DFT results

Rh₂Zn (No. 139) / PBEsol+DMFT / largest long-lived d-shell local moment in the paramagnetic state 0.161 μB / maximum instantaneous local moment of a d shell 1.234 μB / QP mass enhancement 1.256
Cs₅Nb₂S₄Cl₉ (No. 71), Zr-on-Nb substitution (ZrNb), 1-in-4 replacement / PBEsol+DMFT / largest long-lived d-shell local moment in the paramagnetic state 0.750 μB / maximum instantaneous local moment of a d shell 1.664 μB
CsYMnBr₆ (No. 149) / PBEsol+DMFT / largest long-lived d-shell local moment in the paramagnetic state 4.879 μB / maximum instantaneous local moment of a d shell 4.891 μB
BaCdCu₄O₆ (No. 12) / PBEsol+DMFT / largest long-lived d-shell local moment in the paramagnetic state 0.793 μB / maximum instantaneous local moment of a d shell 0.921 μB
TiPtPd₂ (No. 123) / PBEsol+DMFT / largest long-lived d-shell local moment in the paramagnetic state 0.123 μB / maximum instantaneous local moment of a d shell 1.581 μB / QP mass enhancement 1.169
PtPd2In (P4/mmm) / PBEsol+DMFT / largest long-lived d-shell local moment in the paramagnetic state 0.035 μB / maximum instantaneous local moment of a d shell 0.713 μB
Y₆NiGe₂ (No. 189) / PBEsol+DMFT / largest long-lived d-shell local moment in the paramagnetic state 0.061 μB / maximum instantaneous local moment of a d shell 1.047 μB / QP mass enhancement 1.030
T′-lanthanum cuprate / PBEsol+DMFT / largest long-lived d-shell local moment in the paramagnetic state 0.154 μB / maximum instantaneous local moment of a d shell 0.728 μB
Ti₄CrAlN₂ (No. 187) / PBEsol+DMFT / largest long-lived d-shell local moment in the paramagnetic state 2.998 μB / maximum instantaneous local moment of a d shell 3.439 μB
La₃Rh₂NiSn₃ (101̄0) (No. 189), 12.9 Å thin film / PBEsol+DMFT / largest long-lived d-shell local moment in the paramagnetic state 0.057 μB / maximum instantaneous local moment of a d shell 1.173 μB / QP mass enhancement 1.057
NiCo₂Ge₂ (112̄0) (No. 187), 7.7 Å thin film / PBEsol+DMFT (remark: not the ground state) / largest long-lived d-shell local moment in the paramagnetic state 0.627 μB / maximum instantaneous local moment of a d shell 1.525 μB / QP mass enhancement 2.017
Fe₂Al₃Si (No. 227), Pt-on-Fe substitution (PtFe), 1-in-8 replacement / PBEsol+DMFT / largest long-lived d-shell local moment in the paramagnetic state 0.323 μB / maximum instantaneous local moment of a d shell 1.666 μB
Ti₂CoGa₃ (No. 194) / PBEsol+DMFT / largest long-lived d-shell local moment in the paramagnetic state 0.389 μB / maximum instantaneous local moment of a d shell 1.664 μB / QP mass enhancement 1.432
Mn₂PdN (No. 12) / PBEsol+DMFT / largest long-lived d-shell local moment in the paramagnetic state 3.114 μB / maximum instantaneous local moment of a d shell 3.408 μB
ferroelectric LiNbO3 (R3c), Rh substituting for Nb, 1 in 8 / PBEsol+DMFT / largest long-lived d-shell local moment in the paramagnetic state 1.352 μB / maximum instantaneous local moment of a d shell 1.850 μB
Cr₃Pd (No. 223) / PBEsol+DMFT / largest long-lived d-shell local moment in the paramagnetic state 0.613 μB / maximum instantaneous local moment of a d shell 2.174 μB / QP mass enhancement 1.627